Task: estimate the r²SCAN+rVV10 result for CsRbAgNbS4 (C2/c).
Answer: formation enthalpy -1.21 eV/atom

Q: What does DFT (r2SCAN) give for CsTh6Al7Ge2Si9 (Amm2, no. 38)?
A: The formation enthalpy is -0.47 eV/atom.